CaRu₂P₂ (I4/mmm) by r2SCAN => smallest principal value of the plasma frequency tensor 3.85 eV, maximum plasma frequency over all directions 4.84 eV, root-mean-square band velocity at EF 6.63 10⁵ m/s, resistivity scaling figure of merit ρ0 × λ 18.6 10⁻¹⁶ Ω m², best-axis ρλ product 14.4 10⁻¹⁶ Ω m², resistivity–mean free path product along the least favorable axis 21.8 10⁻¹⁶ Ω m²
Mg₁₃Zn₅Te₆O₃₆ (P1) by r2SCAN => formation energy from the elements -2.09 eV per atom